First-principles data

formula  theory  remark  result
F-43m CdSe (110) grown on Cmcm BaPdS2 (110), fit 2  r²SCAN+rVV10  -  ideal work of separation (W_sep) 0.543 J/m²; closest atomic contact across the interface 2.62 Å; interface dipole Δ 1.78 eV
Fd-3m Si(110) on Ia-3 Y2O3(110)  r²SCAN+rVV10  -  ideal work of separation (W_sep) 1.99 J/m²; closest atomic contact across the interface 1.68 Å; interface dipole Δ 2.87 eV
R-3m Sb (0001) grown on P-3m1 MgBr2 (0001)  r²SCAN+rVV10  this method failed a lab check: work of separation  ideal work of separation (W_sep) 0.172 J/m²
Fm-3m Pb(110) on P42/mnm GeO2(110)  r²SCAN+rVV10  this method failed a lab check: work of separation  ideal work of separation (W_sep) 0.754 J/m²